Ru3NiSi8 (Pm-3m) by RPBE → formation energy referenced to the Fm-3m phases of NiSi2 and RuSi2 -37.09 meV/atom
RuNiSi4 (P4/mmm) by DFT (PBEsol) (remark: doubtful: the cell and its end members may not have kept one structure) → formation energy referenced to the Fm-3m phases of NiSi2 and RuSi2 -56.90 meV/atom